Calculated properties

r2SCAN+D3(BJ)-ATM+SOC run on Mo4S5Se2Te (space group Pm) (remark: doubtful) finished: effective mass of electrons = 0.69 m_0
DFT-LDA run on SSb3ScSe4Te (space group No. 6) (remark: doubtful: the gap is so narrow that the bands may be inverted) finished: effective mass of electrons = 0.32 m_0
r²SCAN run on Ge3Mg5O12Zn (space group No. 1) finished: effective mass of electrons = 0.40 m_0
r²SCAN run on GaInO4Pb (space group No. 74) finished: effective mass of electrons = 0.75 m_0
GGA-PBEsol run on AlGaNSb (space group No. 9) finished: effective mass of electrons = 0.08 m_0
DFT-LDA run on SSeSnZn (space group No. 160), 2D sheet, 2-layer-thick film (remark: doubtful) finished: effective mass of electrons = 0.15 m_0
rVV10 run on Sb2Se3 (space group P21/c) finished: effective mass of electrons = 0.24 m_0; vs experiment: Sb2Se3 (Pnma): electron mass 2.2 m_e
r2SCAN+SOC run on MgSe2Sr (space group No. 166) finished: effective mass of electrons = 0.41 m_0
r2SCAN+SOC run on Cs2Rh2SeS3 (space group Cm) (remark: doubtful) finished: effective mass of electrons = 0.41 m_0
r2SCAN+D3(BJ) run on MoS3SeW (space group No. 12) finished: effective mass of electrons = 0.57 m_0
GGA-PBEsol run on TaNbO5 (space group Pmc21) finished: effective mass of electrons = 0.71 m_0
optB88-vdW run on LaNa2S2Te2Y (space group No. 10) (remark: doubtful) finished: effective mass of electrons = 0.46 m_0
r²SCAN run on HfMgO6Y2 (space group No. 14) finished: effective mass of electrons = 1.14 m_0
GGA-PBEsol run on Ag3Al2GaS6 (space group P31m) finished: effective mass of electrons = 0.36 m_0
HSE run on CaO3Sn (space group No. 63) finished: effective mass of electrons = 0.34 m_0
GGA-PBEsol run on K5Na3O4 (space group No. 44) finished: effective mass of electrons = 0.35 m_0
GAM run on CaCl4CsRb (space group No. 107) finished: effective mass of electrons = 0.46 m_0
GGA-PBEsol run on Ac4As3Cd4O4P (space group No. 107) finished: effective mass of electrons = 0.14 m_0
GGA-PBEsol run on Bi2Sb2Se5Te, 2D sheet finished: effective mass of electrons = 0.11 m_0
r²SCAN run on Bi2Cs3CuRb2 (space group No. 166) finished: effective mass of electrons = 0.18 m_0
DFT-LDA run on As2STe2 (space group No. 166), 2D sheet, 3-layer-thick film finished: effective mass of electrons = 0.08 m_0
HSE run on O4SbTl (space group No. 65) finished: effective mass of electrons = 0.18 m_0
SCAN run on Ca2Cl2Te (space group No. 164) finished: effective mass of electrons = 0.56 m_0
WC run on BiCs3Te3 (space group No. 160) finished: effective mass of electrons = 0.48 m_0